Calculated properties

crystal  symmetry  system  functional  remark  result
Si4GeC3  P-43m  -0.8% biaxial strain in the (001) plane  PBEsol  -  DOS within ~0.2 eV of E_F 0.137 states/eV per atom; energy relative to the unstrained structure 1.469 meV per atom; average in-plane stress (σ_xx + σ_yy)/2 (tensile > 0) -2.398 GPa
trigonal Nb4CN3  No. 164  -  PBEsol  -  DOS within ~0.2 eV of E_F 0.303 states/eV per atom; polycrystalline shear modulus in the Voigt-Reuss-Hill approximation 199.6 GPa; VRH-averaged elastic modulus E 499.0 GPa; elastic stiffness c11 607.3 GPa; elastic stiffness c12 209.4 GPa; elastic stiffness c13 172.8 GPa
tetragonal MgScGa2  No. 123  -  r2SCAN  -  DOS within ~0.2 eV of E_F 0.276 states/eV per atom; orientationally averaged unscreened plasma frequency 5.490 eV; bare in-plane plasma frequency ω_p,ab 5.445 eV; free-carrier plasma energy in the c direction 5.580 eV; ρ_0λ averaged over transport directions 14.74 10⁻¹⁶ Ω m²; (ρλ)_ab 15.38 10⁻¹⁶ Ω m²
LaPdMnGe2  I-4m2  +2% biaxial strain in the (110) plane  PBEsol  -  DOS within ~0.2 eV of E_F 0.521 states/eV per atom; spin polarisation near the Fermi level 0.15 %; largest on-site spin moment 3.432 μ_B; energy relative to the unstrained structure 7.764 meV per atom; average in-plane stress (σ_xx + σ_yy)/2 (tensile > 0) 3.229 GPa
hexagonal Ti4C2SbAs  No. 187  on the lattice of Sc4C2SbAs  optB88-vdW  -  DOS within ~0.2 eV of E_F 0.660 states/eV per atom
orthorhombic BaInGa2Ge  No. 44  -  AM05  -  DOS within ~0.2 eV of E_F 0.306 states/eV per atom
orthorhombic Y3Zn2  No. 65  -  r2SCAN+SOC  -  DOS within ~0.2 eV of E_F 1.190 states/eV per atom
tetragonal Zr3FeZn2  No. 123  -  LDA  -  DOS within ~0.2 eV of E_F 0.601 states/eV per atom; spin polarisation near the Fermi level 14.84 %; largest on-site spin moment 0.774 μ_B
monoclinic In2AlBi3  No. 8  on the lattice of In2AlSb3  PBEsol  -  DOS within ~0.2 eV of E_F 0.409 states/eV per atom
monoclinic MoGeO2  No. 12  -3% biaxial strain in the (010) plane, other dimensions held  PBEsol  -  DOS within ~0.2 eV of E_F 0.321 states/eV per atom; mean Fermi speed 6.457 10⁵ m/s; energy relative to the unstrained structure 26.23 meV per atom; average in-plane stress (σ_xx + σ_yy)/2 (tensile > 0) -13.57 GPa
SnSi2  Imma  -2.25% biaxial strain in the (001) plane, other dimensions held  rSCAN  -  DOS within ~0.2 eV of E_F 0.112 states/eV per atom
tetragonal MoPtAl2  No. 123  on the lattice of MoCuAl2  MS2  -  DOS within ~0.2 eV of E_F 0.665 states/eV per atom; mean Fermi speed 3.034 10⁵ m/s
TiHf2  Cmmm  -  r2SCAN  -  DOS within ~0.2 eV of E_F 1.803 states/eV per atom
monoclinic Ta2W2Cu  No. 12  -  HSE03+SOC  -  DOS within ~0.2 eV of E_F 0.618 states/eV per atom
hexagonal W2N3  No. 194  -  optPBE-vdW  -  DOS within ~0.2 eV of E_F 0.406 states/eV per atom
hexagonal Ni2Co3Pd  No. 187  -1.5% biaxial strain in the (11-20) plane, other dimensions held  r2SCAN  -  DOS within ~0.2 eV of E_F 0.903 states/eV per atom; spin polarisation near the Fermi level -69.40 %; largest on-site spin moment 2.011 μ_B; energy relative to the unstrained structure 7.940 meV per atom; average in-plane stress (σ_xx + σ_yy)/2 (tensile > 0) -7.811 GPa
TaNbInC  P-6m2  -  r2SCAN  -  DOS within ~0.2 eV of E_F 0.405 states/eV per atom
trigonal NbReSeTe3  No. 156  -  LDA  -  DOS within ~0.2 eV of E_F 0.795 states/eV per atom
tetragonal HfTaIn4  No. 123  -1% biaxial strain in the (001) plane  WC+SOC  -  DOS within ~0.2 eV of E_F 0.435 states/eV per atom
ThCr2Si2-type SrCo2Si2  -  -  r2SCAN-L  -  DOS within ~0.2 eV of E_F 0.393 states/eV per atom
tetragonal ZrNb2N  No. 129  -  PBEsol  doubtful: the average over energy may be far from the value at the Fermi level itself, and can even change the other way  DOS within ~0.2 eV of E_F 0.740 states/eV per atom
hcp Au  No. 194  +0.5% uniaxial strain along [11-20]  LDA  -  DOS within ~0.2 eV of E_F 0.284 states/eV per atom; mean Fermi speed 13.48 10⁵ m/s
hexagonal Rh3In  No. 194  -  HSE06  -  DOS within ~0.2 eV of E_F 0.511 states/eV per atom
rhombohedral Y2AlC  No. 166  -  PBEsol  -  DOS within ~0.2 eV of E_F 0.751 states/eV per atom; mean Fermi speed 2.934 10⁵ m/s; polycrystalline shear modulus in the Voigt-Reuss-Hill approximation 35.64 GPa; VRH-averaged elastic modulus E 91.35 GPa; elastic stiffness c11 138.0 GPa; elastic stiffness c12 46.84 GPa